Computed values

- InP, nitrogen at the phosphorus position next to an indium vacancy, charge -2, spin 1/2, about Cs symmetry: DD-PBE0 on HSE06 geometries sum of In atomic spin populations 0.05 electrons, sum of N atomic spin populations 0.01 electrons, sum of P atomic spin populations 0.95 electrons